Simulation summary

orthorhombic Ag2BiGeSe4 in #31 was studied in r2SCAN+rVV10, where its mean Bader charge on silver atoms equals 0.32 e, its mean Bader charge on bismuth atoms equals 0.84 e, its mean Bader charge on germanium atoms equals 0.92 e and its mean Bader charge on selenium atoms equals -0.60 e.